| compound | symmetry | system | method | average nearest-neighbor outward relaxation at the defect site [Å] | largest displacement magnitude among host-lattice atoms [Å] |
|---|---|---|---|---|---|
| trigonal Co<sub>2</sub>Fe<sub>2</sub>NiPt | P3m1, no. 156 | neutral Pt-on-Ni antisite defect, 36-atom host supercell | r²SCAN | 0.068 | 0.156 |